First-principles data

hybrid DFT (HSE06) gives the calcium metavanadate(010) surface (space group C2/c) (9.8 Å film) a surface energy γ of 0.47 J m-2.

DFT-PBEsol predicts that the Li₂CaGe(110) surface (space group Fm3̄m) (11.6 Å film) has a surface energy γ of 0.82 J m-2.

DFT-PBEsol gives the Ti₅V₃C₂N₂(010) surface (space group Cm) (10.2 Å film) a surface energy γ of 2.66 J m-2.

HSE12s gives the Nb₂Si(101) surface (space group I4/mcm) (5.9 Å film) (remark: doubtful: it includes the strain energy of another functional's geometry) a surface energy γ of 2.65 J m-2.

MACE-MPA-0 (machine-learned potential) predicts that the (0001) surface of CdPbO3 (space group R-3) (10.0 Å film) has a surface energy γ of 0.58 J m-2.

DFT (r2SCAN) gives the Zr₃Ta₂AlC₂(112̄0) surface (space group P3m1) (7.9 Å film) a surface energy γ of 2.33 J m-2.

PET-MAD-S 1.6 (machine-learned potential) predicts that the (11-20) surface of SrMgPd2 (space group R-3m) (4.5 Å film) has a surface energy γ of 1.00 J m-2.

DFT (LDA) predicts that the Mg₂ZnN₂(110) surface (space group I4/mmm) (11.1 Å film) (remark: doubtful: the cell isn't fully relaxed) has a surface energy γ of 0.83 J m-2.

MACE-MPA-0 (machine-learned potential) predicts that the CuAuO₂(101̄0) surface (space group P6₃/mmc) (5.2 Å film) has a surface energy γ of 0.20 J m-2.

hybrid DFT (HSE06) gives the SrHOI(112̄0) surface (space group P6₃mc) (6.3 Å film) a surface energy γ of 0.28 J m-2.

DFT-PBEsol gives the ScZrRuIn(110) surface (space group P4mm) (9.1 Å film) a surface energy γ of 1.65 J m-2.

HSE12s gives the Y₄BiTe₃(100) surface (space group I4/mmm) (15.3 Å film) (remark: doubtful: it includes the strain energy of another functional's geometry) a surface energy γ of 0.39 J m-2.

r2SCAN+SOC gives the Pd₄P(001) surface (space group I4₁/a) (5.6 Å film) (remark: doubtful: it includes the strain energy of another functional's geometry) a surface energy γ of 1.55 J m-2.

SevenNet-l3i5 (machine-learned potential) predicts that the LaOH(110) surface (space group F4̄3m) (9.9 Å film) has a surface energy γ of 0.73 J m-2.

DFT-PBEsol gives the ScZr₅Zn₄(110) surface (space group P4/mmm) (4.6 Å film) a surface energy γ of 1.73 J m-2.

Stillinger-Weber (force field) gives the Hg₂ZnSTe₂(100) surface (space group I4̄m2) (10.9 Å film) a surface energy γ of 0.58 J m-2.

hybrid DFT (HSE06) gives the ordered Hf₀.₅Zr₁.₅S₃(010) surface (space group C2/m) (5.3 Å film) (remark: doubtful: it includes the strain energy of another functional's geometry) a surface energy γ of 0.56 J m-2.

hybrid DFT (HSE06) gives the (0001) surface of BiAs3 (space group R-3m) (7.3 Å film) (remark: doubtful: it includes the strain energy of another functional's geometry) a surface energy γ of 0.12 J m-2.

MACE-MPA-0 (machine-learned potential) gives the Zr₂Ni₇(001) surface (space group C2/m) (6.0 Å film) a surface energy γ of 2.08 J m-2.

hybrid DFT (HSE06) predicts that the Cd₂HgS₃(100) surface (space group Cmc2₁) (18.6 Å film) has a surface energy γ of 0.36 J m-2.

DFT (r2SCAN) gives the ordered RbCl₀.₈I₀.₂(100) surface (space group C2/m) (13.6 Å film) a surface energy γ of 0.25 J m-2.

DFT (r2SCAN) gives the lithium cyanide(110) surface (space group Pnma) (10.1 Å film) a surface energy γ of 0.25 J m-2.

PET-OMAD-S (machine-learned potential) gives the (10-10) surface of Ca2RuGa3 (space group P63/mmc) (4.7 Å film) a surface energy γ of 0.78 J m-2.

AM05 predicts that the HfTa₃Si₂(110) surface (space group Fmm2) (6.6 Å film) (remark: doubtful: it includes the strain energy of another functional's geometry) has a surface energy γ of 2.80 J m-2.